- RbHgBiCl6 (P312): HSE06+BSE lowest direct exciton binding energy 1.438 eV, E_opt (first bright exciton) 2.852 eV, refractive index n at 589 nm with electron-hole interaction 2.059
- Ti4Ga2CN (P-3m1): PET-MAD-S 1.6 (machine-learned potential) average volume per atom 13.3 Å³ per atom